First-principles data

SnO2 (Pnma), (001) surface, 5.6 Å film; HSE; EA: 5.99 eV [experimental value: SnO2 (P42/mnm): electron affinity 4.8 eV]